Simulation summary

crystal, space group, case, method, result
ordered LiTlS0.5TeSe0.5, C2, -, HSEsol, longitudinal wave velocity of the polycrystalline aggregate 2.917 km s⁻¹; polycrystalline shear wave velocity 1.532 km s⁻¹; elastic-constant Debye temperature TD 167.3 K
W2Al, P63/mmc, -, HSE06, ΔHf 0.33 eV per atom
NaCu2PSe2S2, Fmm2, -, r2SCAN+D3(BJ), ΔHf -0.53 eV per atom
RbReCl6, R-3, on the lattice of CsReCl6, r2SCAN+D3(BJ)-ATM, theoretical band gap 0.00 eV